DFT results

r2SCAN ΔSCF on r2SCAN+rVV10 geometries run on bare Cu(100), N atom (in C6H18N3Ti; bonded to 2 C and Ti; one of 2 alike) of the adsorbed product of the step Ti(NMe2)4 → Ti(NMe2)3* + NMe2*, coverage 0.99 per nm² (remark: not checked against measurements; the product may have lower forms) finished: N 1s BE shift vs. N bonded to 2 C and Ti in Ti(NMe2)4(g) (adsorbate-free surface WF added) = -0.12 eV, initial-state part of the N 1s shift (relative to N bonded to 2 C and Ti in gaseous Ti(NMe2)4, after adding the adsorbate-free surface's work function) = 1.87 eV, final-state (screening) part of the N 1s shift (relative to N bonded to 2 C and Ti in gaseous Ti(NMe2)4, after adding the adsorbate-free surface's work function) = -1.99 eV
PBEsol ΔSCF on r2SCAN+rVV10 geometries run on α-cristobalite SiO2(101) with 4.9 single silanols per nm², N atom (in C7H12HfNS; bonded to 2 C and Hf) of the adsorbed product of the step O-Hf(C5H5)(NMe2)2* + H2S → O-Hf(C5H5)(NMe2)(SH)* + HNMe2 (earlier: HfCp(NMe2)3 binds at O-H and loses NMe2 as HNMe2), coverage 0.61 per nm² (remark: not checked against measurements; the product may have lower forms) finished: core-level N 1s binding-energy shift relative to N bonded to 2 C and Hf in gaseous HfCp(NMe2)3, a mean over 3 such atoms = 0.52 eV
PBEsol ΔSCF on r2SCAN+rVV10 geometries run on clean NiSi(010) surface (indexed in Pnma with b as the shortest axis), N atom (in C3H10NSi; bonded to H and Si, and to Si of the surface) of reacted SiMe3(NHSiMe3) (split into C3H9Si (on Si) and C3H10NSi (on Si)), surface concentration Γ = 0.44 nm⁻² (remark: not checked against measurements; the thin slab distorts; the surface is metastable, as it has a lower form; other products may be lower) finished: core-level N 1s binding-energy shift (relative to N bonded to H and 2 Si in gaseous SiMe3(NHSiMe3), after adding the adsorbate-free surface's work function) = -1.12 eV
HSE06 ΔSCF on r2SCAN geometries run on HfZrO4 (Pc), N on O's site next to Ta on Hf's site, polar orthorhombic phase, Hf and Zr in alternate (001) planes, charge -2, on the O site with 2 Hf at 2.13 to 2.25 Å and 2 Zr at 2.13 to 2.26 Å, atom: N with 1 Ta at 1.98 Å, 2 Zr at 2.15 to 2.21 Å and 1 Hf at 2.21 Å, part of the defect (remark: such values missed their lab check) finished: N 1s BE shift referenced to the nitrogen-on-oxygen defect with charge -1 = 0.26 eV
r2SCAN ΔSCF run on 2H-AlN, Si-Ca pair (Si_Al–Ca_Al), charge 0, atom: N with 1 Si at 1.71 Å, 2 Al at 1.87 to 1.89 Å and 1 Ca at 2.23 Å, 1.7 Å from the defect (remark: such values missed their lab check) finished: N 1s XPS chemical shift relative to the defect-free host = -0.13 eV, initial-state term of ΔE_B(N 1s) (defective minus perfect crystal) = -0.15 eV, screening contribution to the N 1s binding-energy shift with respect to the pristine crystal = 0.02 eV
RPBE ΔSCF on r2SCAN+rVV10 geometries run on adsorbate-free Pt(111), N atom (in H3N2; bonded to H and N, and to 2 Pt of the surface) of the adsorbed product of the step N2H4 → NHNH2* + H* (N2H4 dissociates at a bond to H), surface concentration Γ = 0.94 nm⁻² (remark: not checked against measurements; the program warned about the relaxation's electronic state; the product may have lower forms) finished: N 1s binding energy shift with respect to N bound to 2 H and another N in gaseous N₂H₄ (adsorbate-free surface's work function added) = -0.84 eV
HSE06 ΔSCF run on Si₃N₄ on polar-face Al₀.₂₅Ga₀.₇₅N, N atom (bonded to 2 Si at 1.66 to 1.71 Å with an angle of 151°; 2.8 Å from the defect's centre; 1.4 Å into the amorphous Si3N4 from the interface at the N face (000-1) of Al0.25Ga0.75N) at an N dangling bond (backed by two Ga and one Al) (charge -1; 0.7 Å into the Al0.25Ga0.75N from the interface at the N face (000-1) of Al0.25Ga0.75N) in a stack (remark: atoms' shifts narrowly missed their lab check; one small model of the interface; the defect has rebonded away from its first site; includes this model's interface dipole) finished: E_B(N 1s) − ⟨E_B⟩(N 1s inside defect-free Al₀.₂₅Ga₀.₇₅N) = -1.80 eV
PBEsol ΔSCF on r2SCAN geometries run on c-In₂O₃, N-Mo pair (N_O–Mo_In), charge +2, on the In site with 6 O at 2.13 to 2.23 Å, atom: N with 1 Mo at 1.75 Å and 3 In at 2.36 to 2.45 Å, part of the defect (remark: such values missed their lab check) finished: N 1s BE shift referenced to the nitrogen-on-oxygen defect with charge -1 = 2.34 eV
r2SCAN ΔSCF on r2SCAN+rVV10 geometries run on monoclinic HfO₂(1̄11) hydroxylated to 2.3 bridged and 2.3 terminal OH groups/nm², N atom (in C9H17N2Zr; bonded to 2 C and Zr, and to Hf of the surface; one of 2 alike) of the adsorbed product of the step O-H* + ZrCp(NMe2)3 → O-Zr(C5H5)(NMe2)2* + HNMe2, surface concentration Γ = 0.76 nm⁻² (remark: not checked against measurements; the product may have lower forms) finished: N 1s core-level shift (CLS) vs. gas-phase CpZr(NMe2)3 N bonded to 2 C and Zr, mean of 3 alike atoms = 0.23 eV, initial-state part of the N 1s shift (relative to N bonded to 2 C and Zr in gaseous ZrCp(NMe2)3, a mean over 3 such atoms) = 1.26 eV, final-state (screening) part of the N 1s shift (relative to N bonded to 2 C and Zr in gaseous ZrCp(NMe2)3, a mean over 3 such atoms) = -1.03 eV
PBEsol ΔSCF on r2SCAN+rVV10 geometries run on adsorbate-free Co(0001), N atom (bonded to 2 H and C, and to Co of the surface) of intact adsorbed BuNH2, surface concentration Γ = 1.19 nm⁻² (remark: not checked against measurements) finished: core-level N 1s binding-energy shift (relative to N bonded to 2 H and C in gaseous BuNH2, after adding the adsorbate-free surface's work function) = -0.02 eV
PBEsol ΔSCF on r2SCAN+rVV10 geometries run on clean Ge(100)-p(2×2) with buckled dimers, N atom (bonded to H and 2 C) of intact adsorbed pyrrole, surface concentration Γ = 0.78 nm⁻² (remark: not checked against measurements; less sure, as electrons probably drifted into a level that the hole pulls down) finished: core-level N 1s binding-energy shift (relative to N bonded to H and 2 C in gaseous pyrrole) = -0.86 eV
PBEsol ΔSCF on HSE06 geometries run on Al₂O₃ on (0001) GaN, N atom (bonded to 3 Ga at 1.84 to 1.85 Å; 2.2 Å from the defect's centre; 3.5 Å into the GaN from the interface at the N face (000-1) of GaN) at a Ga vacancy (charge -3; 4.2 Å into the GaN from the interface at the N face (000-1) of GaN) in a stack (remark: atoms' shifts narrowly missed their lab check; one small model of the interface; the glass has partly ordered) finished: E_B(N 1s) − ⟨E_B⟩(N 1s inside defect-free GaN) = -2.36 eV, initial-state part of ΔE_B(N 1s) w.r.t. the mean E_B of interior sites in GaN with the defect absent = -2.44 eV, total N 1s BE shift minus its initial-state part (ref. mean line inside defect-free GaN) = 0.08 eV
PBEsol ΔSCF on r2SCAN geometries run on rhombohedral LaAlO₃ (#167), N-Ca pair (N_O–Ca_La), charge +2, atom: N with 2 O at 1.51 Å, 1 Al at 1.84 Å, 1 Ca at 2.29 Å and 3 La at 3.17 to 3.24 Å, part of the defect (remark: such values missed their lab check) finished: N 1s BE shift referenced to the nitrogen-on-oxygen defect with charge -1 = 6.16 eV
PBEsol ΔSCF on r2SCAN+rVV10 geometries run on bare GaAs(110), N atom (bonded to 2 C and Ta; one of 4 alike) of intact adsorbed Ta(NMe2)5, coverage 0.74 per nm² (remark: not checked against measurements) finished: core-level N 1s binding-energy shift relative to N bonded to 2 C and Ta in gaseous Ta(NMe2)5, a mean over 5 such atoms = -0.06 eV
r2SCAN ΔSCF on HSE06 geometries run on Si₃N₄ capped with SiO₂, N atom (bonded to 3 Si at 1.67 to 1.75 Å; bonded to the added Si; 6.4 Å into the amorphous Si3N4 from the other interface) at interstitial Si (charge +2; 6.8 Å into the amorphous Si3N4 from the interface) in a stack (remark: atoms' shifts narrowly missed their lab check; one small model of the interface; includes a wider rearrangement of the stack; a bond of the stack has broken; not converged with the cell's size) finished: XPS binding-energy shift of N 1s from the same atom's defect-free value = 0.54 eV
PBEsol ΔSCF on r2SCAN geometries run on hexagonal BN, Mg-B pair (Mg_B–B_N), at the measured lattice, charge -1, atom: N with 2 B at 1.39 to 1.40 Å and 1 Mg at 1.93 Å, 1.6 Å from the defect (remark: such values missed their lab check) finished: N 1s XPS chemical shift relative to the defect-free host = -2.78 eV
PBEsol ΔSCF on r2SCAN+rVV10 geometries run on adsorbate-free W(110), N atom (bonded to 2 C and Ta, and to W of the surface; one of 3 alike) of intact adsorbed Ta(NMe2)5, surface concentration Γ = 0.88 nm⁻² (remark: not checked against measurements; partly dissociated, with a bond stretched by over 18%; at best metastable, as a reacted form is lower) finished: core-level N 1s binding-energy shift (relative to N bonded to 2 C and Ta in gaseous Ta(NMe2)5, a mean over 5 such atoms, after adding the adsorbate-free surface's work function) = 0.56 eV
HSE06 ΔSCF run on pseudomorphic Al0.25Ga0.75N on GaN(0001), N atom (bonded to 3 Ga at 1.86 to 2.02 Å and 1 Al at 1.91 Å; 3.2 Å from the defect's centre; 6.0 Å into the Al0.25Ga0.75N from the interface at the Ga face (0001) of GaN) at an N vacancy (charge +3; 6.1 Å into the Al0.25Ga0.75N from the interface at the Ga face (0001) of GaN) in a stack (remark: atoms' shifts narrowly missed their lab check; one small model of the interface; the alloy is an ordered stand-in; includes this model's interface dipole) finished: E_B(N 1s) − ⟨E_B⟩(N 1s inside defect-free GaN) = 1.23 eV
r2SCAN ΔSCF on r2SCAN+rVV10 geometries run on bare, unpassivated (110) RuAl, N atom (in C2H5N; bonded to 2 C, and to Al and Ru of the surface) of reacted Ta(NMe2)5 (split into C8H24N4Ta (on Al and Ru), C2H5N (on Al and Ru) and H (on Ru)), surface concentration Γ = 1.00 nm⁻² (remark: not checked against measurements; other products may be lower) finished: core-level N 1s binding-energy shift (relative to N bonded to 2 C and Ta in gaseous Ta(NMe2)5, a mean over 5 such atoms, after adding the adsorbate-free surface's work function) = 0.70 eV, initial-state part of the N 1s shift (relative to N bonded to 2 C and Ta in gaseous Ta(NMe2)5, a mean over 5 such atoms, after adding the adsorbate-free surface's work function) = 3.02 eV, final-state (screening) part of the N 1s shift (relative to N bonded to 2 C and Ta in gaseous Ta(NMe2)5, a mean over 5 such atoms, after adding the adsorbate-free surface's work function) = -2.32 eV
PBEsol ΔSCF on HSE06 geometries run on Si₃N₄ on polar-face GaN, N atom (bonded to 2 H at 1.01 Å and 1 Si at 1.70 Å; bonded to the added H; 1.6 Å into the amorphous Si3N4 from the interface at the N face (000-1) of GaN) at interstitial H (charge +1; 1.9 Å into the amorphous Si3N4 from the interface at the N face (000-1) of GaN) in a stack (remark: atoms' shifts narrowly missed their lab check; one small model of the interface) finished: XPS binding-energy shift of N 1s from the same atom's defect-free value = 0.49 eV, initial-state N 1s binding energy shift relative to the same atom in the defect-free structure = -0.16 eV, final-state component of the N 1s CLS vs. the same atom in the defect-free cell = 0.65 eV
r2SCAN ΔSCF on r2SCAN+rVV10 geometries run on hydroxylated monoclinic ZrO2(-111), with 2.3 terminal OH, 2.3 bridging OH and 2.3 H2O per nm², N atom (in C9H24HfN3; bonded to 2 C and Hf; one of 2 alike) of the adsorbed product of the step O-H* + Hf(NEtMe)4 → O-Hf(NEtMe)3* + HNEtMe, coverage 0.75 per nm² (remark: not checked against measurements; the product may have lower forms) finished: binding-energy offset of the N 1s photoemission line from that of N bonded to one Hf and 2 C in Hf(NMeEt)4 gas = -0.75 eV, nitrogen 1s chemical shift (initial-state part only) vs. N bonded to 2 C and Hf in gas-phase tetrakis(ethylmethylamino)hafnium = 0.09 eV, N 1s core-level shift (final-state part only) vs. N bonded to 2 C and Hf in gas-phase tetrakis(ethylmethylamino)hafnium = -0.84 eV
HSE06 ΔSCF on r2SCAN+rVV10 geometries run on am-InGaZnO₄ with a surface OH concentration of 6.9 per nm², N atom (in C4H12N2Zr; bonded to 2 C and Zr, and to Ga of the surface) of the adsorbed product of the step O-H* + O-Zr(NMe2)3* → (O)2Zr(NMe2)2* + HNMe2 (earlier: Zr(NMe2)4 binds at O-H and loses NMe2 as HNMe2), surface concentration Γ = 0.86 nm⁻² (remark: not checked against measurements; one small patch, and a learned potential made the glass; the surface is metastable, as it has a lower form; the product may have lower forms) finished: N 1s CLS (reference: N coordinated to 2 C and 1 Zr in a free Zr(NMe2)4 molecule) = 0.39 eV
r2SCAN ΔSCF on r2SCAN+rVV10 geometries run on bare zinc-blende ZnS(110), N atom (bonded to 2 H and C, and to Zn of the surface; donating an H bond to S) of intact adsorbed aniline, surface concentration Γ = 0.82 nm⁻² (remark: not checked against measurements) finished: shift in nitrogen 1s binding energy from that of nitrogen bonded to 2 H and C in gaseous aniline = 0.36 eV, initial-state part of the N 1s shift (relative to N bonded to 2 H and C in gaseous aniline) = 2.07 eV, final-state (screening) part of the N 1s shift (relative to N bonded to 2 H and C in gaseous aniline) = -1.71 eV
r2SCAN ΔSCF run on hafnon (HfSiO₄), Ti-N pair (Ti_Hf–N_O), charge -1, atom: N with 1 Si at 1.68 Å, 1 Ti at 1.83 Å and 1 Hf at 2.25 Å, part of the defect (remark: such values missed their lab check) finished: N 1s BE shift referenced to the nitrogen-on-oxygen defect with charge -1 = 0.74 eV, initial-state component of the N 1s XPS chemical shift, referenced to nitrogen substituting for oxygen in the -1 charge state = 1.03 eV, N 1s XPS shift due to final-state effects (referenced to nitrogen substituting for oxygen in the -1 charge state) = -0.29 eV